Calculated properties

[r²SCAN] CoIr₂Al₃ in P4/mmm: ωp = 4.10 eV, Fermi velocity vF (rms) = 7.27 ×10⁵ m/s, product of electrical resistivity ρ and carrier mean free path λ = 22.3 ×10⁻¹⁶ Ω m², lowest free-carrier plasma energy = 3.16 eV, maximum Drude plasma frequency = 4.50 eV, ρ × λ (best axis) = 18.1 ×10⁻¹⁶ Ω m²